Simulation summary

| Formula | Space group | Functional | Result |
|---|---|---|---|
| Li6SrRh | R-3m | DFT (r2SCAN) | calculated bandgap energy 0.0 eV |
| CuSbCl4 | I41/a | r²SCAN+D4 | formation energy per atom -0.8 eV per atom |
| AlTh2SiN5 | Ima2 | DFT (r2SCAN) | static dielectric constant ε0 55 |
| Li2CN2 | I4/mmm | DFT (r2SCAN) | formation energy per atom -0.8 eV per atom |